{"compound": "RbKMg2F6", "space_group": "Fm-3m, cubic", "method": "PBE", "remark": "doubtful", "harmonic average of the effective mass of holes over crystal directions [m_e]": 2.659}